Compound, System, Method, Remark, Result
"Si(100)-(2×1) with one OH and one H on each dimer, all OH on the same side of the dimer row", "etch step (*Si)2(*SiH)Si(OH) + HF(g) + HF(g) → (*Si)2SiF(OH) + *SiH2 + HF(g) (HF breaking the Si-Si dimer bond, with a second HF as the proton's relay), 1.18 nm² surface cell", RPBE//r2SCAN+rVV10, "r2SCAN+rVV10 missed its lab check on barriers; a higher saddle may lie on the way; the surface is metastable, as it has a lower form", "activation energy from the adsorbed state 1.82 eV; transition-state energy vs. reactants at infinite separation 1.05 eV; Ea,rev (from the adsorbed products) 2.09 eV"
clean monoclinic ZrO2(-111) surface, "ligand transfer O* + Htfac → O-H* + tfac* (tfac = trifluoroacetylacetonate), which hands tfac to a top Zr atom (originally bonded to 6 O), 1.33 nm² surface cell", r2SCAN+rVV10, not checked against measurements; no saddle was found; the barrier from the intact adsorbed state is unknown, activation barrier relative to the initial state 0.00 eV
α-cristobalite SiO2(101) with a single-silanol density of 4.9 nm⁻², "reaction O-SiHCl(OH)* + H2O → O-SiH(OH)2* + HCl (co-reactant's ligand exchange; following O-H* + SiHCl3 → O-SiHCl2* + HCl and then O-SiHCl2* + H2O → O-SiHCl(OH)* + HCl; the grafted Si is bonded to one O of the surface), 1.63 nm² supercell", rev-vdW-DF2//r2SCAN+rVV10, r2SCAN+rVV10 missed its lab check on barriers; a higher saddle may lie on the way, "activation energy from the adsorbed state 1.02 eV; relative energy of the TS (separated reactants = 0) 0.31 eV; Ea,rev (from adsorbed products) 0.67 eV"
"a-Si3N4 (NH2 areal density = 4.3 nm⁻², NH areal density = 4.3 nm⁻²)", "etch step (*N)2(*NH)SiF + HCl(g) → (*N)2SiClF···*NH2 (HCl adding across the Si-N back bond (to *NH)), at the Si initially bonded to F (1.61 Å) and three N (1.70, 1.78 and 1.82 Å), 1.16 nm² cell", HSE06-D3(BJ)//r2SCAN+rVV10, "r2SCAN+rVV10 missed its lab check on barriers; a barrierless path may exist; a higher saddle may lie on the way; a proton is already shared or passed in the adsorbed state; its edge-sharing tetrahedra may be unusually reactive; one patch of a glass that a learned potential made; one site of one small amorphous model; other bonds change too; the surface is metastable, as it has a lower form", activation energy from the adsorbed state 1.40 eV